CsMg$_2$Cd$_2$As$_3$ [#47] by HSE → calculated largest energy gap near the Fermi level 1.329 eV, calculated HOMO-LUMO gap 1.329 eV
Cd$_3$HgSe$_2$Te$_2$ [#35], arsenic incorporated on the tellurium sublattice (As$_{Te}$), 1-in-8 replacement by PBEsol+D3 (remark: doubtful: it includes the strain energy of another functional's geometry) → substitutional energy 1.13 eV